| Compound | Space group | Theory | ΔE_f [eV/atom] | measured |
|---|---|---|---|---|
| Sn4ZnSe5 | I4 | LDA | -0.41 | - |
| MgHg2PbTeS3 | P1 | PET-MAD-S 1.6 (machine-learned potential) | -0.58 | - |
| Ga2LaGe2 | P-3m1 | r²SCAN | -0.49 | - |
| Mg4VSbAs6 | Cm | PBEsol | -0.16 | - |
| Ta3TiV2N6 | P-6 | HSE06 | -1.25 | - |
| Cu9Au2Pd | P-3m1 | r²SCAN | -0.07 | - |
| LaBa2SbO6 | C2/m | PBEsol | -2.69 | - |
| corundum-type titanium(III) oxide | R-3c | PBEsol | -3.01 | formation enthalpy = -1520.8 kJ/mol, or -3.1525 eV/atom (298 K) |
| K2PbSb2 | Ibam | HSE06 | -0.30 | - |
| Ga3In2As4P | Cm | MACE-MPA-0 (machine-learned potential) | -0.30 | - |
| cadmium germanium nitride | I-4m2 | PET-OMat-S (machine-learned potential) | 0.74 | - |
| Cs4TeSe | P4/mmm | PET-OMAD-S (machine-learned potential) | -1.06 | - |